{"formula": "monoclinic (P21/c) Hf0.25Zr0.75O2 with La on 12.5% of the cation sites and compensating vacancies on 3.12% of the O sites", "case": "stress-free, one quasi-random Zr21Hf7La4O62 cell", "xc": "r2SCAN+rVV10", "mean Bader charge of La [e]": 2.15, "mean Bader charge of Zr [e]": 2.67, "mean Bader charge of Hf [e]": 2.71, "mean Bader charge of O [e]": -1.35}
{"formula": "lanthanum and scandium co-doped monoclinic ZrO2 (P21/c) on 6.25% and 6.25% of cation sites respectively, with 3.12% of O sites vacant for charge compensation", "case": "fully relaxed, single Zr28La2Sc2O62 SQS", "xc": "r2SCAN+rVV10", "mean Bader charge of La [e]": 2.15, "mean Bader charge of Zr [e]": 2.67, "mean Bader charge of Sc [e]": 2.11, "mean Bader charge of O [e]": -1.34}
{"formula": "antipolar Pbca phase of ZrO2 with La substituted on 12.5% of the cation sites and 3.12% of the O sites vacant for charge compensation", "case": "epitaxially strained to the (001) plane of the polar phase at -2% biaxial strain, in its own lowest-energy orientation, single Zr28La4O62 SQS", "xc": "r2SCAN+rVV10", "mean Bader charge of La [e]": 2.15, "mean Bader charge of Zr [e]": 2.67, "mean Bader charge of O [e]": -1.35}
{"formula": "non-polar orthorhombic (Pbcn) HfO2 with La on 12.5% of the cation sites and compensating vacancies on 3.12% of the O sites, with the dopants filling adjacent cation planes in turn, normal to the polar phase's c axis", "case": "stress-free, Hf28La4O62 cell", "xc": "r2SCAN+rVV10", "mean Bader charge of La [e]": 2.15, "mean Bader charge of Hf [e]": 2.72, "mean Bader charge of O [e]": -1.37}
{"formula": "La/Ta-codoped HfO2 in the antipolar Pbca phase, 6.25 cation% La and 6.25 cation% Ta", "case": "epitaxially strained to the (001) plane of the polar phase at -2% biaxial strain, in its own lowest-energy orientation, single Hf28La2Ta2O64 SQS", "xc": "r2SCAN+rVV10", "mean Bader charge of La [e]": 2.15, "mean Bader charge of Hf [e]": 2.73, "mean Bader charge of Ta [e]": 3.04, "mean Bader charge of O [e]": -1.35}